DFT results

| Crystal | Space group | Case | lab value | Theory | Remark | Result |
|---|---|---|---|---|---|---|
| GaBi$_6$Y$_{17}$O$_{36}$(001) slab | P1 | - | - | r2SCAN meta-GGA | - | E$_{surf}$ 0.89 J/m2 |
| FeSr$_3$N$_3$ | P6$_3$/m | - | - | r2SCAN meta-GGA | - | bulk modulus B$_0$ 61 GPa |
| L12 Ni$_3$Ge | Pm$\bar{3}$m | compare: elements | formation enthalpy -117 kJ/mol | RPBE | - | volume calculated with the RPBE functional 11.75 Å³ per atom; ΔE$_f$ (RPBE) -0.260 eV atom⁻¹ |
| alpha-quartz SiO$_2$ | P3$_2$21 | boron-on-silicon substitution (B$_\text{Si}$) | - | the study of a defect (r²SCAN, against HSE06's band edges, with one trapped carrier's self-interaction removed) | - | formation energy of the defect with the Fermi level at mid-gap, under growth conditions that favour it 0.70 eV |
| kullerudite (NiSe$_2$) | - | (010) surface | - | RPBE | on (010), C next to Ni, H to Se | final-state energy E$_{FS}$ for CH$_4$ dissociation (adjacent fragments, RPBE) 2.06 eV |
| Cu2CdGeSe3S | Cm | (010) surface | - | the study of adsorption in HSE06+D4 (starting from r²SCAN+rVV10's structures) | at this coverage | H adsorption energy (HSE06+D4) 0.70 eV |
| RuSrBaO$_4$ | I4mm | - | - | r2SCAN meta-GGA | the magnetic order is undecided | net magnetic moment μ 0.29 μB per atom |
| Mg$_3$Ba$_2$Si$_4$ | Cmcm | - | - | r2SCAN meta-GGA | - | mean atomic volume 24.2 Å³ per atom |